Computed values

compound, symmetry, system, method, remark, result
orthorhombic W2MoVS8 (tungsten molybdenum vanadium sulfide), Pmm2, "+1.5% biaxial strain in the (010) plane, other dimensions held", PBE+D3(BJ), -, D(E) averaged from about 0.4 eV below to about 0.4 eV above E_F 0.234 states/eV per atom; strain energy per atom 6.340 meV atom⁻¹; ⟨σ_∥⟩ (tension positive) 3.993 GPa
rhombohedral Mg4Hg3O7 (magnesium mercury oxide), R-3m, -, PBE, doubtful, D(E) averaged from about 0.4 eV below to about 0.4 eV above E_F 0.063 states/eV per atom